Calculated properties

L12 Co3Pd, (111) surface, 8.3 Å thin film by PBEsol → magnetization M 1.4 μB per atom
InMnI3 (space group C2/m), (110) surface, 8.5 Å thin film by optB88-vdW (remark: not the ground state) → magnetization M 1.0 μB per atom
Ti4CoAg3 (space group P4/mmm) by r²SCAN+rVV10 → magnetization M 0.5 μB per atom
Fe4CoAl, film with its surfaces parallel to the (110) planes, thickness: approx. 8 Å by AM05 → magnetization M 1.8 μB per atom
TiNiSi-type MnCoGe by r2SCAN → magnetization M 1.3 μB per atom; vs experiment: saturation moment per atom 1.38 μB (TiNiSi type, approximate)
L21 GdAu2In, (110) surface, 4.9 Å thin film by HSE06 → magnetization M 1.8 μB per atom
honeycomb layered Na3SbCo2O6, (010) surface, 9.1 Å thin film by HISS → magnetization M 0.5 μB per atom
BaV2MoO8 (space group C2/m) by PBEsol → magnetization M 0.1 μB per atom